monoclinic Sn2Ni2Sr2N (C2/m), (010)-oriented surface, 4.2 Å film by SevenNet-l3i5 (machine-learned potential) -> surface energy σ 0.69 J/m2
monoclinic Ga5Mg (C2/m), (110)-oriented surface, 11.0 Å film by DFT-LDA (remark: doubtful: it includes the strain energy of another functional's geometry) -> surface energy σ 0.74 J/m2
eta-Sn4Au (Ccce), (010)-oriented surface, 5.9 Å film by r²SCAN -> surface energy σ 0.36 J/m2
rhombohedral Cd3Mg2STe4 (R3m), (11-20)-oriented surface, 4.5 Å film by GGA-PBEsol -> surface energy σ 0.26 J/m2
orthorhombic CuRhCa3 (Pmmn), (001)-oriented surface, 19.4 Å film by HSE (remark: doubtful: it includes the strain energy of another functional's geometry) -> surface energy σ 0.54 J/m2
U2PtC2 (I4/mmm), (110) surface, 7.4 Å film by GGA-PBEsol -> surface energy σ 1.65 J/m2
tetragonal ZnPt2SrGe (I-4m2), (100)-oriented surface, 6.5 Å film by HISS (remark: doubtful: it includes the strain energy of another functional's geometry) -> surface energy σ 0.99 J/m2
Zr2IrP (P21/m), (001) surface, 14.1 Å film by DFT-LDA (remark: doubtful: it includes the strain energy of another functional's geometry) -> surface energy σ 2.18 J/m2
hexagonal Ga2Cu4ZrSc (P-6m2), (11-20)-oriented surface, 6.2 Å film by PET-MAD-S 1.6 (machine-learned potential) -> surface energy σ 1.75 J/m2
cubic GaNiCoHf (F-43m), (110)-oriented surface, 6.3 Å film by r²SCAN -> surface energy σ 2.05 J/m2
orthorhombic FeReP (Pnma), (010)-oriented surface, 5.6 Å film by r²SCAN (remark: doubtful: it includes the strain energy of another functional's geometry) -> surface energy σ 2.66 J/m2
orthorhombic MoW3Nb (Fmm2), (010)-oriented surface, 9.0 Å film by MACE-MPA-0 (machine-learned potential) -> surface energy σ 2.97 J/m2
tetragonal NbYSi (I4/mmm), (100)-oriented surface, 7.9 Å film by vdW-DF-C09 (remark: doubtful: it includes the strain energy of another functional's geometry) -> surface energy σ 2.16 J/m2
monoclinic InCuAu3 (P2_1/c), (001)-oriented surface, 12.5 Å film by PET-MAD-S 1.6 (machine-learned potential) -> surface energy σ 0.87 J/m2
tetragonal AlNbC (P4/nmm), (110)-oriented surface, 8.9 Å film by PET-OMAD-S (machine-learned potential) -> surface energy σ 1.34 J/m2
ScInS2 (P63/mmc), (11-20) surface, 9.2 Å film by rMS-RPBEl (remark: doubtful: it includes the strain energy of another functional's geometry) -> surface energy σ 0.46 J/m2
tetragonal Ag5HfMg4 (P4/mmm), (101)-oriented surface, 6.3 Å film by HSE (remark: doubtful: it includes the strain energy of another functional's geometry) -> surface energy σ 1.15 J/m2
rhombohedral Zn4BeS5 (R3m), (11-20)-oriented surface, 3.7 Å film by HSE -> surface energy σ 0.33 J/m2
orthorhombic NiLa5Te2 (Pbam), (010)-oriented surface, 18.8 Å film by HSEsol (remark: doubtful: it includes the strain energy of another functional's geometry) -> surface energy σ 0.76 J/m2
hexagonal SnAuBa (P6_3/mmc), (11-20)-oriented surface, 9.4 Å film by HSE (remark: doubtful: it includes the strain energy of another functional's geometry) -> surface energy σ 0.66 J/m2
cubic InAgPtSc (F-43m), (110)-oriented surface, 9.3 Å film by PET-MAD-S 1.6 (machine-learned potential) -> surface energy σ 1.12 J/m2
cubic SnNb2Ti (F-43m), (110)-oriented surface, 7.0 Å film by WC (remark: doubtful: it includes the strain energy of another functional's geometry) -> surface energy σ 1.99 J/m2
rhombohedral Ru (elemental ruthenium) (R-3m), (11-20)-oriented surface, 6.7 Å film by EAM (force field) -> surface energy σ 3.03 J/m2
orthorhombic Bi2LaSb2 (Cmcm), (100)-oriented surface, 9.0 Å film by mBEEF (remark: doubtful: it includes the strain energy of another functional's geometry) -> surface energy σ 0.52 J/m2